We ran r²SCAN on P_O in β-gallium sesquioxide (on the O site with 4 Ga neighbours at a mean 2.01 Å, and after taking an electron on the O site with 3 Ga neighbours at a mean 1.87 Å, net spin 0 μB at charge +7 and 1 μB at charge +6) (remark: it has rearranged away from the named sites; the same atoms are lower as another defect; one charge is never the lowest (negative U); an unsure charge correction; one vibration describes it poorly; the host also self-traps holes; from an extrapolated curve; such barriers missed their lab check, and real ones can be far lower) and found that its Marcus hole-capture barrier, q = +6 is 0.32 eV.

We ran HISS on the Mg_Si–Mg_Si center in 4H-carborundum (one Si(h) and one Si(k) site, total magnetic moment 5 μB in charge state +1 and 4 μB in charge state 0, metastable configuration for charge 0) (remark: the spin is unsure; such barriers missed their lab check, and real ones can be far lower) and found that its Marcus hole-capture barrier, q = 0 is 0.00 eV.

When O_i in aluminium nitride (μ_tot(q = +1) = 1 μB, μ_tot(q = 0) = 0 μB) is calculated with DD-r²SCAN (remark: the same atoms are lower as another defect; other motions may carry the capture; such barriers missed their lab check, and real ones can be far lower), the non-radiative electron-capture barrier by Marcus theory, starting from charge state +1 is 2.17 eV.

We ran DD-r²SCAN on the In_Si–S_Si center in elemental silicon (μ_tot(q = +1) = 0 μB, μ_tot(q = 0) = 1 μB) (remark: such barriers missed their lab check, and real ones can be far lower) and found that its non-radiative electron-capture barrier by Marcus theory, starting from charge state +1 is 0.22 eV.